Simulation summary

Pt₃S₂Se₄ (space group P3̄m1) by HSE06+D3(BJ) (remark: doubtful: it relaxed to a cell whose proportions differ from the given one's by over 8%) => min. optical phonon freq. at Γ (imag. as negative) 40.92 cm^-1
Ti-W compound Ti₂W₃ (space group R3̄m) by PET-OMAD-S (machine-learned potential) => min. optical phonon freq. at Γ (imag. as negative) 138.7 cm^-1
Mn-Pt compound MnPt₄ (space group I4/m) by DFT-PBEsol (remark: not the ground state) => min. optical phonon freq. at Γ (imag. as negative) 99.88 cm^-1
Sc₄AsSe₃ (space group Cmmm), (001) biaxial strain, ε = +1% by DFT-r2SCAN => min. optical phonon freq. at Γ (imag. as negative) 89.16 cm^-1
Sr₂GeO₄ (space group I4/mmm) by DFT-r2SCAN => min. optical phonon freq. at Γ (imag. as negative) 131.9 cm^-1, mean phonon thermal conductivity κph at a temperature of 300 K 9.960 W m-1 K-1, in-plane (⊥ c) lattice thermal conductivity at 300 K 10.62 W m-1 K-1, κph ∥ c at 300 K 8.648 W m-1 K-1, isotopically pure lattice thermal conductivity κ_pure at 300 K, averaged over x, y and z 10.02 W m-1 K-1
Te (space group P3₁21), [0001]–[11̄00] shear strain: +3% by DFT-PBEsol (remark: doubtful: it relaxed to a cell whose proportions differ from the given one's by over 8%) => min. optical phonon freq. at Γ (imag. as negative) 80.53 cm^-1
Zr-Ti-Cu compound Zr₂TiCu (space group P4/mmm) by DFT-HSE06 => min. optical phonon freq. at Γ (imag. as negative) 118.3 cm^-1
In₂TeS₄ (space group C2/m), (001) biaxial strain, ε = -2.25% by DFT (LDA) => min. optical phonon freq. at Γ (imag. as negative) 41.67 cm^-1